crystal	space group	case	method	remark	result
a-LaAlO$_{3}$	-	reaction La-O + H2 → La-H + H-O of one molecule with one La-O bond, lowest obtained in a survey of bonds of the same type	rev-vdW-DF2 on r2SCAN+rVV10 geometries	barely checked against measurements; a learned potential made the glass; probably about 0.2 eV too low, to judge by coupled cluster on molecules; the search is unsure in glasses with a metal; the attacked bond doesn't fully break	relative TS energy ΔE$_{TS}$ (w.r.t. the gas-phase reactant and guest-free glass) 0.36 eV
ZnSe (F-43m) at a substitutional I doping level of 6.9×10²⁰ cm⁻³ (Se-site dopant fraction x = 3.12%)	-	periodic charge-neutral doping, pristine r2SCAN lattice constants, SOC not included	LAK on r2SCAN geometries	not checked against measurements	Fermi velocity relative to that of the undoped band, corrected for supercell zone folding 0.99; spectral weight retained by the unfolded band at E$_{F}$ 96 %; projection of the band onto I atoms at the Fermi surface 1.1 %; site-projected band weight at the Fermi surface (replaced atom, before doping) 1.7 %
freestanding (111)-oriented cubic fluorite CeO$_{2}$ (Fm-3m) film 5 cation layers thick	-	2 N substituted for 3 O, 1× per 51 Å² surface cell on each side	r2SCAN+rVV10	not checked against measurements	mean cation q$_{Bader}$ (cation layer 1 from the surface, two-face average) 2.25 e; mean cation q$_{Bader}$ (cation layer 2 from the surface, two-face average) 2.35 e; mean cation q$_{Bader}$ (cation layer 3 from the surface, two-face average) 2.39 e
gas-phase ligand-exchange reaction ReF$_{6}$ + TiCl$_{4}$ → ReClF$_{5}$ + TiCl$_{3}$F	-	-	ωB97M-V//ωB97X-D3(BJ)	not checked against measurements; strong spin-orbit coupling is left out	doublet-path TS enthalpy at 298 K, elementary step 2 of 2, from separated reactants 47.2 kJ mol⁻¹
IrAl (CsCl prototype), Σ3 (112)[1$\bar{1}$0] symmetric tilt grain boundary, Mg on Al site	-	Γ = 1/0.88 atoms/nm²	r2SCAN	not checked against measurements	effect of solute on work of separation, per solute atom, Rice-Wang (positive = cohesion-enhancing, negative = embrittling), ground-state solute site on either fracture surface 0.17 eV; change in work of separation per area, solute in the most favourable surface site on either side of the fracture 0.03 J m⁻²; free-surface segregation energy ΔE$_{seg}$^FS in IrAl, relative to the solute on a substitutional bulk site, for the most stable site on either fracture surface (negative = segregation favored) 0.25 eV
gaseous Ni(CO)3(PMe3)	-	name: tricarbonyl(trimethylphosphine)nickel	ωB97M-V//ωB97X-D3(BJ)	the ion is at best metastable	C-centred 2p character of the orbital holding the additional electron in the fragmented anion 63 %; O-centred 2p character of the orbital holding the additional electron in the fragmented anion 23 %; fraction of the fragmented anion's excess-electron orbital lying outside the occupied free-atom shells 12 %; root-mean-square radius of the orbital occupied by the excess electron in the dissociated anion 2.4 Å
HN(CH3)2 adsorbed on Al-terminated NiAl(100)	-	-	detailed balance with unit sticking on optB88-vdW//rev-vdW-DF2	the same calculation in rev-vdW-DF2 missed its lab check on binding energies	log10 of the thermal desorption rate constant k$_{des}$ in s⁻¹ at 200 °C 2.6; log10 of the thermal desorption rate constant k$_{des}$ in s⁻¹ at 300 °C 5.1; log10 of the thermal desorption rate constant k$_{des}$ in s⁻¹ at 400 °C 6.8
copper	#225	(111) cleavage through a layer of substitutional In on Cu sites, indium sheet concentration 9.04/nm², equivalent to 1 in every 2 primitive planar cells, neutral supercell, split at an interlayer distance of 2.06 Å	r2SCAN	-	rigid decohesion energy at an opening of 0.25 Å 0.164 J m⁻²; rigid decohesion energy at an opening of 0.45 Å 0.405 J m⁻²; rigid decohesion energy at an opening of 0.65 Å 0.656 J m⁻²; rigid decohesion energy at an opening of 0.9 Å 0.939 J m⁻²; rigid decohesion energy at an opening of 1.4 Å 1.343 J m⁻²; rigid decohesion energy at an opening of 2.2 Å 1.625 J m⁻²
amorphous Ta$_{50}$Si$_{20}$N$_{30}$ with one added K atom	-	initially placed in the largest voids and relaxed, averaged over sites	PBEsol on r2SCAN geometries	the same calculation in r2SCAN missed its lab check; a learned potential made the glass; other atoms move most in some hops; single hops understate the barrier to diffusion	minimum migration energy for one hop 1.94 eV; E$_{sol}$ at the saddle point of the easiest hop, referenced to bulk K 5.12 eV
monoclinic HfO2	P21/c	Al on Hf's site next to Ta on Hf's site, in its lowest form at each charge	r2SCAN	not checked against measurements	relaxation volume at charge -1, Fermi level at the top of the valence band -4.5 Å3; relaxation volume at charge -1, Fermi level at the bottom of the conduction band -5.4 Å3
initially clean Au(100) after adsorption of 11.9 H atoms per nm²	-	removal of one surface atom as AuH(g), cell area 1.34 nm²	RPBE//r2SCAN+rVV10	not checked against measurements; an upper bound	ΔE$_{removal}$ at the most favorable site found, with any ligands drawn from the surface 1.26 eV
amorphous In-Zn mixed oxide with a molar In-to-Zn ratio of 5:1	-	In atom (bonded to 7 O; 3.62 Å from the defect) at an O vacancy (charge 0; the missing O was bonded to 3 In and 1 Zn; nearest metals In at 2.0 Å, In at 2.2 Å, In at 2.5 Å, Zn at 3.3 Å and In at 3.5 Å)	HSE06 on r2SCAN geometries	such values missed their lab check, which had only other elements; a learned potential made the glass; it may ionize in a larger cell; the sign means little, as η is near 1	¹¹⁵In quadrupole coupling C_Q (eQV_zz/h) 186 MHz
pristine Ir(111)	-	band of the symmetric Mo-F stretch of F bonded to Ir and Mo (mixed with the skeletal bend at Mo bonded to five F and Ir; the higher in wavenumber of 2 such; one mode per cell) at the reacting site after the step MoF6 → MoF5* + F*, simulation cell of 1.0 nm²	PBEsol	the product may have lower forms	avg. bond length (stretching bonds) 2.129 Å
β-trisilicon tetranitride	#176	oxygen interstitial defect complexed with a substitutional oxygen impurity at the nitrogen site, N sublattice position coordinated by 3 Si atoms, mean separation 1.74 Å, total spin magnetization 1 μB (charge state -2), 0 μB (charge state -3)	r2SCAN	one charge is never the lowest (negative U); one vibration describes it poorly; such values missed their lab check	Huang–Rhys factor in charge state -2, starting from the geometry of charge state -3 34; ħΩ (charge -2, -2/-3 configuration coordinate) 48 meV; Huang–Rhys factor in charge state -3, starting from the geometry of charge state -2 37; ħΩ (charge -3, -2/-3 configuration coordinate) 41 meV; PL FWHM (0 K, hole capture, initial charge -3) 0.50 eV
alpha-quartz silicon(IV) oxide	-	substitutional zirconium impurity at the silicon site complexed with a substitutional sulfur impurity at the oxygen site, total magnetic moment 1 μB for q = +1 and 0 μB for q = 0	HSE06	it has rearranged away from the named sites	transition level ε(+/0) measured from the VBM 2.23 eV; transition level ε(+/0) measured down from the CBM 5.59 eV
non-crystalline InGaZnO$_{4}$ formed by cooling at 3 kelvin per picosecond	-	Zn atom (bonded to 4 O; 2.63 Å from the defect) at interstitial H (charge -1; as a hydroxyl; nearest metals Ga at 2.4 Å, Ga at 2.4 Å, Zn at 2.6 Å, Ga at 3.2 Å and Ga at 3.3 Å)	HSE06 on r2SCAN geometries	such values missed their lab check; a learned potential made the glass; it may ionize in a larger cell; metals trap two of the electrons, and in HSE06 such forms are almost never as stable as charge +1	⁶⁷Zn quadrupole coupling C_Q (eQV_zz/h) -17.9 MHz
interstitial O near the orthorhombic Hf$_{0.5}$Zr$_{0.5}$O$_{2}$(100)/amorphous SiO$_{2}$ interface	-	1.2 Å into the amorphous SiO2 from interface 1, bonded to 1 O + 1 Si at charge +2, bonded to 1 Hf + 1 Si at charge -2, Fermi level at the VBM of orthorhombic Hf0.5Zr0.5O2, against O2 molecules	HSE06	one site in one model; includes a wider rearrangement of the stack; the defect moves or rebonds away from this site; its depth differs with its charge; not checked against measurements	E^f (q = +1) -0.83 eV
amorphous indium gallium zinc oxide with an atomic ratio of In:Ga:Zn = 1:1:2	-	O atom (bonded to 2 In and 1 Zn; 2.81 Å from the defect) at an O vacancy holding two H (charge 0; as two H on metals; the missing O was bonded to 1 Ga and 2 Zn; nearest metals Ga at 1.9 Å, Zn at 1.9 Å, Zn at 2.1 Å, Zn at 3.1 Å and Ga at 3.3 Å)	r2SCAN	not checked against measurements; a learned potential made the glass; with the core hole its sign may differ	initial-state O 1s core-level shift (CLS) from the mean O binding energy in the defect-free film -0.77 eV; initial-state oxygen 1s core-electron binding energy minus that of the same atom without the defect 0.01 eV
zircon (ZrSiO$_{4}$)	-	substitutional nitrogen impurity at the oxygen site complexed with a substitutional lanthanum impurity at the zirconium site, charge 0, spin 1, about Cs symmetry, nucleus: O with 1 Si at 1.60 Å and 2 Zr at 2.14 to 2.27 Å, 2.69 Å from the atom with the most spin, mean of 2 alike	HSE06	the ground state is unsure	smallest-magnitude principal value of the ¹⁷O hyperfine tensor 0.70 MHz; oxygen-17 hyperfine interaction tensor eigenvalue with the middle absolute value 1.19 MHz; ¹⁷O principal hyperfine coupling constant (largest in magnitude) -8.19 MHz; core-polarization contribution to the ¹⁷O isotropic hyperfine coupling constant 2.46 MHz
(Sr, Zr)-codoped GaN in the rocksalt structure (4.17% and 4.17% of cation sites, respectively)	-	zero external stress, random alloy modelled by one Ga$_{44}$Sr$_{2}$Zr$_{2}$N$_{48}$ SQS	r2SCAN+rVV10	this method missed its lab check	relative energy with respect to the wurtzite phase 762.2 meV per formula unit
short-circuited TiN(111)/Pca2_1-HfO$_{2}$(001)/TiN(111) heterostructure with each electrode terminated by its N plane	-	t$_{FE}$ = 8 cation layers, B1-TiN strained to the FE lattice, abrupt monodomain model, P vs. cubic fluorite	HSE06 band edges on the r2SCAN+rVV10 line-up	this method missed its lab check; an electrode reconstructed	conduction-band offset from the electrode Fermi level (P away from the interface) 3.34 eV; electron Schottky barrier height with polarization pointing toward the interface 5.23 eV; hole barrier Φ$_{h}$ at the interface with negative bound polarization charge 2.91 eV; p-type Schottky barrier with polarisation pointing towards the interface 1.01 eV
polar orthorhombic (Pca21) Hf0.5Zr0.5O2 with Al on 3.12% of the cation sites, Sc on 3.12% of the cation sites and compensating vacancies on 1.56% of the O sites	-	stress-free, one quasi-random Hf15Zr15AlScO63 cell, uniform polarization reversal through the tetragonal structure	PBEsol	the same calculation in r2SCAN+rVV10 missed its lab check; real films switch at far lower fields	forward-switching intrinsic E$_{c}$, from the steepest gradient of the energy–polarization path 10.5 MV/cm; intrinsic coercive field from the maximum slope of the switching path, backward 9.3 MV/cm
Si2Cl6 adsorbed on Si-terminated IrSi(011) (axes b < a < c) precovered with 2.5 CH2CHCH2 per nm²	-	1.57 nm² cell	rev-vdW-DF2	-	length of the Cl–Si bond in the adsorbed state 2.05 Å; d(Si–Si) in the adsorbate 2.34 Å
Si–N bond cleavage in SiF$_{3}$-NHBH$_{2}$ (a cluster model of SiBN) by HF$_{2}$⁻ in aqueous solution	-	1 M etchant, 3 more waters treated explicitly, associative channel	ωB97M-V/C-PCM//B3LYP-D4	this method missed its lab check; no saddle was found, so a constrained structure stands in for it	Gibbs energy of activation Δ‡G for TS1 measured from the isolated reactants (formation of the Si-F bond, 25 °C) 29.8 kJ mol⁻¹